bare Ir(111), surface Ir atom (bonded to 9 Ir, and to Si of the adsorbate; 0.1 Å above the adsorbate-free surface's top heavy atom) beside intact adsorbed SiH3, coverage 0.98 per nm² by RPBE ΔSCF on r2SCAN+rVV10 geometries (remark: its lab check passed, but had no case like this; at best metastable, as a reacted form is lower) → core-level Ir 4f7/2 binding energy (from the Fermi level, calibrated to one measured line) 60.41 eV, core-level Ir 4f7/2 binding-energy shift (relative to the substrate's own line) -0.40 eV